Within r2SCAN, Ru5ZrSc4(110) (#123) (d_slab = 4.5 Å) is found to have a work function Φ of 3.90 eV.

An Au atom occupying a Cu lattice site in Cu3Au-type Cu3Pd (16.7% Au substitution) was studied in r2SCAN, where its mean dopant–neighbour distance over the 12 closest atoms equals 2.657 angstrom and its relative change in volume per atom equals 6.682 %.

Within rVV10, a sheet of MnTe2 (P-3m1) (2 layers) is found to have an average DOS within approximately ±0.2 eV of the Fermi level of 0.625 states/eV per atom, a spin polarisation in the vicinity of the Fermi level of 0.04 %, a largest single-site spin moment (m_max) of 3.044 μ_B, a MCA energy (positive for easy-axis anisotropy) of 0.085 meV per atom, a MCA energy per film area (positive: easy axis, negative: easy plane) of 0.647 mJ/m² and an atomic orbital magnetic moment (most magnetic element) of 0.074 μ_B.

ZnRh3Nb2(110) (#123) (d_slab = 6.1 Å) was studied in r2SCAN, where its average DOS within approximately ±0.2 eV of the Fermi level equals 0.821 states/eV per atom.

A 2D sheet of Sn2TaS4Se2 (#8) (N = 2 layers) was studied in vdW-DF-cx (remark: doubtful), where its work function Φ equals 5.55 eV.

Within HSE06, TaSr2RbO5(010) (#71) (d_slab = 6.2 Å) is found to have an E_surf of 0.86 J m-2.

Within HSE06, Al6GaAg2(100) (#12) (d_slab = 8.5 Å) is found to have an average DOS within approximately ±0.2 eV of the Fermi level of 0.322 states/eV per atom.

Within DSH, a Br atom occupying a S lattice site (site 1 of 4) in InYGeS4 (#4) (1 out of 16) is found to have a calculated maximum gap around the Fermi energy of 1.432 eV, a calculated ε(lowest unoccupied) − ε(highest occupied) of 1.432 eV, a total magnetic moment per cell of 1 μ_B and a largest single-site spin moment (m_max) of 0.228 μ_B.